Simulation summary

Q: What does PW91 give for AlIn$_3$As$_4$ (P$\bar{4}$3m, no. 215)?
A: The energy of mixing from InAs and AlAs in the F-43m structure is 11.24 meV/atom.